Simulation summary

CaY2BeO5 in Pna2_1 was studied in diffusion Monte Carlo on cohesion (with LDA's fixed nodes), where its E_coh (DMC) equals 6.59 eV atom⁻¹.

Within diffusion Monte Carlo on cohesion (with LDA's fixed nodes), Sc2O3 in R-3c is found to have an E_coh (DMC) of 7.04 eV atom⁻¹. In experiments on Sc2O3 (Ia-3), the cohesive energy is 7.07 eV per atom (heats of formation).

Within diffusion Monte Carlo on cohesion (with LDA's fixed nodes), C4H2O3Cl2 in P-1 is found to have an E_coh (DMC) of 4.75 eV atom⁻¹.

Within diffusion Monte Carlo on cohesion (with LDA's fixed nodes), CsSb5Te8 in C2/m is found to have an E_coh (DMC) of 2.61 eV atom⁻¹.

SiAs4Te8 in F-43m was studied in diffusion Monte Carlo on cohesion (with LDA's fixed nodes), where its E_coh (DMC) equals 2.66 eV atom⁻¹.

Ca2ZrF8 in I-42m was studied in diffusion Monte Carlo on cohesion (with LDA's fixed nodes), where its E_coh (DMC) equals 5.65 eV atom⁻¹.

Within diffusion Monte Carlo on cohesion (with LDA's fixed nodes), B6As in R-3m is found to have an E_coh (DMC) of 5.81 eV atom⁻¹.

Within diffusion Monte Carlo on cohesion (with LDA's fixed nodes), c-Si is found to have an E_coh (DMC) of 4.64 eV atom⁻¹. When it is measured, the cohesive energy is 4.63 eV per atom (diamond structure).

Ca3Si2P4 in P2_1/c was studied in diffusion Monte Carlo on cohesion (with LDA's fixed nodes), where its E_coh (DMC) equals 4.10 eV atom⁻¹.

Ba3Si4P6 in P21/m was studied in diffusion Monte Carlo on cohesion (with LDA's fixed nodes), where its E_coh (DMC) equals 4.19 eV atom⁻¹.

Ba2CaSbO5F in I4mm was studied in diffusion Monte Carlo on cohesion (with LDA's fixed nodes), where its E_coh (DMC) equals 5.22 eV atom⁻¹.

Within diffusion Monte Carlo on cohesion (with LDA's fixed nodes), (HPOCl3)(AsF6) in Pnma is found to have an E_coh (DMC) of 3.37 eV atom⁻¹.

Ca2Si5N8 in Cc was studied in diffusion Monte Carlo on cohesion (with LDA's fixed nodes), where its E_coh (DMC) equals 5.79 eV atom⁻¹.

rhombohedral BaCN2 was studied in diffusion Monte Carlo on cohesion (with LDA's fixed nodes), where its E_coh (DMC) equals 5.59 eV atom⁻¹.

B1 BaS was studied in diffusion Monte Carlo on cohesion (with LDA's fixed nodes), where its E_coh (DMC) equals 4.82 eV atom⁻¹. In experiments on it, the cohesive energy is 214.6 kcal/mol (rock salt).

Ca3ZrSi2O9 in P21/c was studied in diffusion Monte Carlo on cohesion (with LDA's fixed nodes), where its E_coh (DMC) equals 6.466 eV atom⁻¹.

Within diffusion Monte Carlo on cohesion (with LDA's fixed nodes), B1 BaO is found to have an E_coh (DMC) of 5.04 eV atom⁻¹. Experiment gives it a cohesive energy of 241 kcal/mol (298 K).

Within diffusion Monte Carlo on cohesion (with LDA's fixed nodes), CaAl2O4 in P2_1/m is found to have an E_coh (DMC) of 6.24 eV atom⁻¹.

KNa3Mg4F12 in Pm was studied in diffusion Monte Carlo on cohesion (with LDA's fixed nodes), where its E_coh (DMC) equals 4.586 eV atom⁻¹.

Ca2NH in R-3m was studied in diffusion Monte Carlo on cohesion (with LDA's fixed nodes), where its E_coh (DMC) equals 3.62 eV atom⁻¹.

Within diffusion Monte Carlo on cohesion (with LDA's fixed nodes), SrP in P-62m is found to have an E_coh (DMC) of 3.66 eV atom⁻¹.

Within diffusion Monte Carlo on cohesion (with LDA's fixed nodes), Ba3(PO4)2 in R-3m is found to have an E_coh (DMC) of 5.86 eV atom⁻¹.

BeIn2S4 in I-42m was studied in diffusion Monte Carlo on cohesion (with LDA's fixed nodes), where its E_coh (DMC) equals 3.85 eV atom⁻¹.

Within diffusion Monte Carlo on cohesion (with LDA's fixed nodes), β-Si3N4 in P63/m is found to have an E_coh (DMC) of 6.11 eV atom⁻¹. Experiment gives Si3N4 (α, P31c) a cohesive energy of 3993.2 kJ/mol.